Calculated properties

RbOCN (#62) by r2SCAN => volume 23 A^3/atom
Hf2N2S (#194) by HSE06 => computed E_g 1.8 eV
HgVO3 (#14) by r2SCAN => high-frequency dielectric constant 5.76
NaBaP (#129) by r2SCAN+rVV10 (remark: without LO-TO splitting) => highest optical phonon frequency at Γ 215 cm⁻¹